DFT results

Compound & Space group & Case & Method & Ionization energy [eV] \\
\hline
InAl2PAs2(100) slab & Imm2 & 4.1 Å slab & PBE+D4 & 5.68 \\